DFT results

pristine (001) facet of C54-type TiSi2, C atom (bonded to 3 H and N; one of 8 alike) of intact adsorbed Ti(NMe2)4, adsorbed at an areal density of 0.64/nm² | RPBE ΔSCF on r2SCAN+rVV10 geometries (remark: not checked against measurements; the thin slab distorts; the surface is metastable, as it has a lower form; partly dissociated, with a bond stretched by over 18%) | core-level C 1s binding-energy shift (relative to C bonded to 3 H and N in gaseous Ti(NMe2)4, a mean over 8 such atoms, after adding the adsorbate-free surface's work function): -1.65 eV